First-principles data

crystal, system, functional, minimum Nb-Nb interatomic distance in the cluster [Å], shortest distance to a surface Cu atom [Å], "net atomic charge summed over the cluster, Bader method [e]", net Hirshfeld spin moment of the cluster [Bohr magnetons], adhesion energy from a single-point free-cluster reference at the supported geometry (positive if bound) [eV]
5-atom Nb cluster on the Cu(111) surface, lowest-energy 3D or upright configuration, r²SCAN+rVV10, 2.50, 2.57, 1.55, 0.0, 9.68